DFT results

One NH3 molecule in borosilicate glass with four B to 15 Si (modelled as Si30B8O72) (at one cell's lowest site, centred 2.13 Å from the nearest atom of the undisturbed glass, closest contact N to B 1.64 Å, at rest) was studied in r2SCAN+rVV10 (remark: the glass is a bond-switching model), where its q_Bader(molecule) equals 0.06 e, its maximum bond length in the molecule equals 1.026 Å, its largest atomic displacement u_max (glass atoms only) equals 0.43 Å and its ΔE_strain of the amorphous host equals 1.45 eV.